crystal	symmetry	system	functional	remark	dopant donor level below the CBM (HSE06) [eV]	EA − E_VBM of the defect (HSE06) [eV]	distance of the deepest charge transition level from the closer band edge, calculated with HSE06 [eV]
PbZn2P2O8	#14	F at the O position (F_O)	the study of a defect in HSE06 (on r2SCAN's structures)	-	2.01	3.87	2.01
WHoO4Cl	#129	F at the O position (F_O)	the study of a defect in HSE06 (on r2SCAN's structures)	4f levels left out	1.38	5.26	1.38